First-principles data

the reaction MoCl5(g) + 5/4 Si2H6(g) → Mo(s) + 5/2 SiCl2(g) + 15/4 H2(g)
functional: CCSD(T) with measured sublimation enthalpies
ΔrH(298 K): -1.27 eV